DFT results

tetragonal Au4Al3 (I4/mmm, No. 139), (1 1 0) slab, d_slab = 7.3 Å by DFT (PBEsol) → surface energy 0.80 J/m²
cubic YPo (Fm-3m, No. 225), (0 0 1) slab, d_slab = 15.6 Å by hybrid DFT (HSE06) (remark: doubtful: it includes the strain energy of another functional's geometry) → surface energy 0.10 J/m²
orthorhombic Y7Pt2Se2 (Imm2, No. 44), (0 1 0) slab, d_slab = 15.1 Å by r²SCAN+SOC (remark: doubtful: it includes the strain energy of another functional's geometry) → surface energy 1.50 J/m²
rhombohedral SrAu6Ge (R-3m, No. 166), (11-20) slab, d_slab = 17.1 Å by PET-OMat-S (machine-learned potential) → surface energy 0.63 J/m²
monoclinic CoTe2 (cobalt ditelluride) (C2/m, No. 12), (1 1 0) slab, d_slab = 10.0 Å by SevenNet-0 (machine-learned potential) → surface energy 0.55 J/m²
CaMnIrGe2 (I-4m2), (100) surface, 8.0 Å film by HISS (remark: doubtful: it includes the strain energy of another functional's geometry) → surface energy 1.23 J/m²
monoclinic InGa3Al2P6 (C2, No. 5), (1 0 0) slab, d_slab = 5.9 Å by MACE-MPA-0 (machine-learned potential) → surface energy 0.74 J/m²
trigonal TlMnVCl6 (P312, No. 149), (11-20) slab, d_slab = 9.5 Å by DFT (PBEsol) → surface energy 0.20 J/m²
Ti2PtSi2 (P4/mbm), (100) surface, 6.2 Å film by DFT (r2SCAN) → surface energy 2.09 J/m²
Mo2Zn (P-3m1), (10-10) surface, 15.3 Å film by PET-MAD-S 1.6 (machine-learned potential) → surface energy 3.13 J/m²
Hf3ZrC2N2 (C2/m), (010) surface, 4.9 Å film by PET-OMAD-S (machine-learned potential) → surface energy 3.49 J/m²
orthorhombic Rb2TlBr3 (Immm, No. 71), (0 0 1) slab, d_slab = 21.5 Å by DFT (LDA) (remark: doubtful: it includes the strain energy of another functional's geometry) → surface energy 0.24 J/m²
orthorhombic ZrCoSi (Pnma, No. 62), (0 1 0) slab, d_slab = 5.7 Å by DFT (PBEsol) → surface energy 2.58 J/m²
hexagonal MgCN2 (magnesium cyanamide) (P63/mmc, No. 194), (11-20) slab, d_slab = 6.5 Å by PET-OMAD-S (machine-learned potential) → surface energy 0.72 J/m²
tetragonal Sc4ZrNi5 (P4/mmm, No. 123), (1 0 1) slab, d_slab = 9.2 Å by MACE-MPA-0 (machine-learned potential) → surface energy 1.61 J/m²
tetragonal Sr2MgAu (P4/mmm, No. 123), (1 1 0) slab, d_slab = 16.1 Å by DFT (PBEsol) → surface energy 0.53 J/m²
rhombohedral Ga3Al2N3P2 (R3m, No. 160), (11-20) slab, d_slab = 6.8 Å by r²SCAN+SOC (remark: doubtful: it includes the strain energy of another functional's geometry) → surface energy 0.67 J/m²
BaAl2Ti2O8 (P-3), (10-11) surface, 12.3 Å film by hybrid DFT (HSE06) → surface energy 0.79 J/m²
tetragonal Rh2ZnGe (P4/mmm, No. 123), (1 1 0) slab, d_slab = 6.4 Å by hybrid DFT (HSE06) (remark: doubtful: it includes the strain energy of another functional's geometry) → surface energy 1.31 J/m²
hexagonal Pt2Zn4AlSi (P-6m2, No. 187), (11-20) slab, d_slab = 10.4 Å by hybrid DFT (HSE06) (remark: doubtful: it includes the strain energy of another functional's geometry) → surface energy 1.30 J/m²
orthorhombic InAl4P2As3 (Imm2, No. 44), (1 0 0) slab, d_slab = 4.0 Å by hybrid DFT (HSE06) → surface energy 0.64 J/m²
orthorhombic ZrNbSb (Pnma, No. 62), (1 0 0) slab, d_slab = 14.7 Å by optB88-vdW (remark: doubtful: it includes the strain energy of another functional's geometry) → surface energy 2.15 J/m²
orthorhombic CoPt6Ni5 (Cmmm, No. 65), (0 1 0) slab, d_slab = 5.7 Å by EAM (force field) → surface energy 2.48 J/m²
rhombohedral Co3Ga2Al2 (R-3m, No. 166), (0001) slab, d_slab = 12.8 Å by DFT (r2SCAN) → surface energy 1.54 J/m²
Y5Bi4Se (I4/m), (100) surface, 14.5 Å film by DFT (r2SCAN) → surface energy 0.74 J/m²
monoclinic BaPt2Sb2 (C2/m, No. 12), (1 1 0) slab, d_slab = 4.8 Å by vdW-DF2 (remark: doubtful: it includes the strain energy of another functional's geometry) → surface energy 0.31 J/m²
tetragonal Cu2Al (I41/amd, No. 141), (0 0 1) slab, d_slab = 22.2 Å by vdW-DF3-opt1 (remark: doubtful: it includes the strain energy of another functional's geometry) → surface energy 1.63 J/m²
BaRh2Si2 (P21/c), (010) surface, 13.3 Å film by hybrid DFT (HSE06) (remark: doubtful: it includes the strain energy of another functional's geometry) → surface energy 1.29 J/m²
Sn2Ge3SeTe4 (Imm2), (100) surface, 8.4 Å film by TM (remark: doubtful: it includes the strain energy of another functional's geometry) → surface energy 0.34 J/m²
trigonal Zr6CN2 (P-31m, No. 162), (10-10) slab, d_slab = 4.9 Å by hybrid DFT (HSE06) (remark: doubtful: it includes the strain energy of another functional's geometry) → surface energy 2.00 J/m²
trigonal AgInTe2 (silver indium telluride) (P3m1, No. 156), (11-20) slab, d_slab = 6.8 Å by MACE-MPA-0 (machine-learned potential) → surface energy 0.17 J/m²
monoclinic ScCoTiSi2 (C2/m, No. 12), (0 1 0) slab, d_slab = 5.8 Å by HSE03 (remark: doubtful: it includes the strain energy of another functional's geometry) → surface energy 2.36 J/m²